1. bilayer of MoSiGeN4 (N-Ge-N-Mo-N-Si-N from the bottom) on WSi2N4 midway between AbBcBbA BaAcAaB and AbBcBbA CbBaBbC stacking, sites lettered from the bottom, anions in capitals, strained to a common lattice: optB86b-vdW (remark: not checked against measurements) energy relative to AbBcBbA BaAcAaB stacking 30.37 meV per unit cell, spacing of the atomic planes bounding the van der Waals gap 3.025 angstrom, electrostatic potential difference (vacuum above minus vacuum below) 567.4 mV